Calculations on the CH3 adsorbate layer on the Si termination of HfSi(210) (axis convention b < c < a) (1.07 nm² cell) with rev-vdW-DF2 (remark: not checked against measurements; the surface itself rearranges; at best metastable in rev-vdW-DF2; a forced packing, past saturation) yield an integral adsorption energy per adsorbate at 12.2 nm⁻² (negative if bound) of -1.45 eV.